Calculated properties

We ran HSE06+D3 on CCl4 (I-42m) and found that its computed smallest direct gap is 6.253 eV and its median energy of the optical transitions is 12.58 eV. When Fr4NaAg3S4 (C2/m) is calculated with HSE06 hybrid DFT, the computed smallest direct gap is 2.818 eV. When AgLi2IrH6 (P-3m1) (+1% biaxial strain parallel to (0001), zero out-of-plane strain) is calculated with HSE06 hybrid DFT, the computed smallest direct gap is 3.871 eV. We ran HSE06+D3 on C2H4Sb4 (Cc) and found that its computed smallest direct gap is 1.829 eV. We ran HSE06 hybrid DFT on KBaP (F-43m) (-2.4% biaxial strain in the (110) plane) and found that its computed smallest direct gap is 1.972 eV, its energy relative to the unstrained cell is 6.485 meV/atom and its mean in-plane stress, positive in tension is -1.158 GPa. We ran SCAN0 on K2BaSnI6 (R3) (at a pressure of 1 GPa) and found that its computed smallest direct gap is 4.494 eV. We ran HSE06 hybrid DFT on Ba2ZrTiO6 (P4/mmm) and found that its computed smallest direct gap is 3.441 eV and its median energy of the optical transitions is 9.209 eV. We ran Hartree-Fock on SnCd3STe3 (P3m1) ((11-20)-plane biaxial strain: -0.8%) and found that its computed smallest direct gap is 6.609 eV. When Rb2Li4Ac2BiSb3 (Cm) is calculated with HSE06 hybrid DFT, the computed smallest direct gap is 1.246 eV. When AlB3As4 (R3m) is calculated with HSE06 hybrid DFT, the computed smallest direct gap is 1.638 eV. When Ga4BPAs4 (Imm2) (+2% biaxial strain parallel to (100), zero out-of-plane strain) is calculated with HSE06 hybrid DFT, the computed smallest direct gap is 1.031 eV, the energy relative to the unstrained cell is 10.45 meV/atom and the mean in-plane stress, positive in tension is 3.994 GPa. When B1 TlCl ((110)-plane biaxial strain: -1%) is calculated with HSE06 hybrid DFT, the computed smallest direct gap is 3.277 eV, the energy relative to the unstrained cell is 0.694 meV/atom and the mean in-plane stress, positive in tension is -0.274 GPa. In experiments on unstrained TlCl (CsCl structure, Pm-3m), the smallest direct gap is 3.41 eV (4.2 K, X6+ to X6-). We ran r²SCANh on Cd3Hg3S2Te4 (P3m1) and found that its computed smallest direct gap is 0.189 eV. We ran HSEsol on hexagonal ZnTiO3 ((0001)-plane biaxial strain: +3%) and found that its computed smallest direct gap is 4.687 eV. As measured, unstrained ZnTiO3 (R-3) has a band gap of 3.1 eV. When C9H5N (P-1) ((001)-plane biaxial strain: +0.75%) is calculated with AK13, the computed smallest direct gap is 3.210 eV. When H3PO4 (Cm) (at a pressure of 2 GPa) is calculated with mTASK, the computed smallest direct gap is 9.784 eV. When Sn4S6SeTe (R3m) (under +5.4% shear between [11-20] and [0001]) is calculated with TASK, the computed smallest direct gap is 0.867 eV. We ran HSE06 hybrid DFT on stannite Cu2ZnGeS4 (I-42m) (+4.5% shear strain between [001] and [100]) and found that its computed smallest direct gap is 1.650 eV and its median energy of the optical transitions is 6.354 eV. In the lab, unstrained Cu2ZnGeS4 (stannite, I-42m) shows a band gap of 2.25 eV (300 K, direct). We ran HSE06 hybrid DFT on MgPb3Sn2S6 (P3m1) ((0001)-plane biaxial strain: -0.5%) and found that its computed smallest direct gap is 0.510 eV. We ran mBEEF on Li3AgSc4Se8 (P-3m1) and found that its computed smallest direct gap is 1.277 eV. When Cs2Zn2AsP (P-6m2) is calculated with TASK, the computed smallest direct gap is 1.856 eV. We ran sX-LDA on HfPtO4 (I41md) and found that its computed smallest direct gap is 2.795 eV. When C6Cl4S4 (P21/c) is calculated with GW (G₀W₀@r²SCAN), the computed smallest direct gap is 3.122 eV. When HgMg4Se2Te3 (R3m) is calculated with evGW0@r²SCAN, the computed smallest direct gap is 1.859 eV. When TiPdGe (F-43m) is calculated with DFT (PBEsol), the computed smallest direct gap is 1.525 eV. When AuHg2AlSe4 (I-42m) is calculated with HSE06 hybrid DFT, the computed smallest direct gap is 0.373 eV. We ran r²SCAN0 on C7H4BrNS (P21) (at a pressure of 4.5 GPa) and found that its computed smallest direct gap is 3.822 eV. When Sr3B2O6 (R-3c) is calculated with DD-r²SCANH, the computed smallest direct gap is 7.947 eV. We ran WC on Al5P2Sb3 (Imm2) and found that its computed smallest direct gap is 0.385 eV. We ran HSE06 hybrid DFT on MgGaSiN3 (Cc) (+2% biaxial strain parallel to (001), zero out-of-plane strain) and found that its computed smallest direct gap is 4.704 eV, its hole mass (harmonic mean over directions) is 1.234 m_e, its energy relative to the unstrained cell is 12.39 meV/atom and its mean in-plane stress, positive in tension is 8.914 GPa. We ran HSE06 hybrid DFT on Sn3P4 (P-43m) (+1.6% biaxial strain parallel to (111), zero out-of-plane strain) and found that its computed smallest direct gap is 1.480 eV, its median energy of the optical transitions is 4.463 eV, its energy relative to the unstrained cell is 4.698 meV/atom and its mean in-plane stress, positive in tension is 1.853 GPa. We ran HSE06+D3(BJ) on C6H4ClNO (P21) (+2% biaxial strain in the (100) plane) and found that its computed smallest direct gap is 2.233 eV.